DFT results

compound & system & theory & remark & result \\
\hline
product complex of the gas-phase ligand exchange TiCpCl3 + BH3 → TiHCpCl2 + BH2Cl & total electron spin 0 & PBE0-D3(BJ)//ωB97X-D3(BJ) & not checked against measurements & enthalpy at 298 K relative to the separated reactants -78.8 kJ/mol \\
SiO$_{2}$(0001) (α-quartz, 9.7 geminal silanols per nm² as prepared) after adsorption of HF to a coverage of 2.8 per nm² & 1.44 nm² supercell & r2SCAN+rVV10 & - & mean Bader charge (added F bonded to 1 Si) -0.87 e; mean F-Si bond length (added F bonded to 1 Si) 1.580 Å \\